Simulation summary

Q: What does r2SCAN ΔSCF on r2SCAN+rVV10 geometries give for a Zr atom (in Cl3Zr; bonded to 3 Cl, and to Si of the surface) of the adsorbed product of the step Si-H* + ZrCl4 → Si-ZrCl3* + HCl on (100)-oriented Si0.5Ge0.5 in the 2×1 dimer reconstruction with one chemisorbed H at every dimer atom (adsorbed at an areal density of 0.82/nm²) (remark: not checked against measurements; one random arrangement of the alloy; the product may have lower forms; less sure for a transition metal in a compound)?
A: The Zr 3d5/2 CLS in the initial-state approximation, relative to Zr bonded to 4 Cl in an isolated ZrCl4 molecule is -0.67 eV.